Calculated properties

A (110) film of Au3Sn2Sb (about 13 Å thick (on the ordered crystal's own axes), with Si for the outermost Sn) was studied in MS-B86bl (remark: doubtful), where its density of states within about 0.2 eV of the Fermi level equals 0.408 states/eV per atom.
A (010) slab of BaTeI (#71) (9.7 Å slab) was studied in EV93, where its electron affinity equals 3.0 eV.
Within DFT-HSE06, CaCuPtGe2 (I-4m2) is found to have a density of states within about 0.4 eV of the Fermi level of 0.361 states/eV per atom.
Within optB88-vdW, a (100) slab of Ta₃W₂Mo (#10) (11.2 Å slab) is found to have a work function of 4.1 eV.
As incorporated on the Te sublattice (site 1 of 2) in Pt₄SSe₅Te₂ (#156) (1 out of 6) was studied in HSE06+D3(BJ), where its density of states within about 0.4 eV of the Fermi level equals 0.159 states/eV per atom.
A (101) film of PtGaSi (approximately 10 Å thick, indexed in the ordered unit cell, with Sn on the outermost Ga sites) was studied in DFT-PBEsol, where its mean distance to the nearest neighbour equals 2.488 Å, its height between the outermost atoms equals 8.974 Å and its distance from a replaced site to the nearest atom of the rest of the film equals 2.709 Å.
Within DFT-r2SCAN, a neutral Ba monovacancy in Ba₂AuInO₄ (#123) (32-atom supercell, referenced to the pure elements) is found to have a formation energy of 7.6 eV.
A sheet of BiSbSe₂Te (#11) (1-layer slab) was studied in HSE06+D3, where its mean distance to the nearest neighbour equals 2.797 Å, its height between the outermost atoms equals 7.265 Å, its lattice constant a equals 4.136 Å and its lattice constant b equals 7.216 Å.
Within DFT-r2SCAN, Cu incorporated on the B sublattice in zinc-blende boron monophosphide (with 6.25% copper) is found to have a lattice constant a of 4.571 Å, a mean distance from the doped site to its 4 nearest neighbours of 2.150 Å and a change in volume per atom of 2.636 %.
Within DFT-r2SCAN, the (10-10) surface of MgHfN2 (R-3m) (3.7 Å film) is found to have a theoretical band gap of 0.9 eV.
A (110) slab of RhCoNiAl₃ (#99) (6.2 Å slab) was studied in BEEF-vdW, where its density of states within about 0.2 eV of the Fermi level equals 0.473 states/eV per atom, its spin polarisation near the Fermi level equals -5.94 % and its largest spin moment on one atom equals 0.182 μB.
Co incorporated on the Cu sublattice in Pt₂CuAl (#123) (1 out of 8) was studied in DFT-r2SCAN, where its density of states within about 0.4 eV of the Fermi level equals 0.251 states/eV per atom, its spin polarisation near the Fermi level equals -16.62 %, its net spin moment of the cell equals 1.855 μB and its largest spin moment on one atom equals 1.985 μB.
The (001) surface of Hf2V2C3 (C2/m) (14.9 Å film) was studied in HISS (remark: doubtful), where its work function equals 4.1 eV.
Sb incorporated on the Si sublattice in Zr₂Ge₃SiN₈ (#160) (1 out of 4) was studied in PET-OMat-S (machine-learned potential), where its substitution energy equals 3.0 eV.
The (101) surface of La5Ag4Cu (P4/mmm) (14.5 Å film) was studied in DFT-r2SCAN, where its density of states within about 0.2 eV of the Fermi level equals 0.893 states/eV per atom.
Within PET-OMAD-S (machine-learned potential), Ag incorporated on the In sublattice (5-fold site) in SrMgIn₃ (#119) (1 out of 15) is found to have a substitution energy of -0.1 eV.